compound & space group & experiment & method & result \\
\hline
TaCrP & Pnma & - & r²SCAN & average Ta vibrational frequency ω$_{av}$ 131 cm^-1; average Cr vibrational frequency ω$_{av}$ 272 cm^-1; average P vibrational frequency ω$_{av}$ 361 cm^-1 \\
potassium metaborate & R$\bar{3}$c, no. 167 & formation enthalpy = -994.96 kJ/mol, or -2.578 eV/atom (298 K) & r²SCAN & formation energy from the elements -2.47 eV per atom \\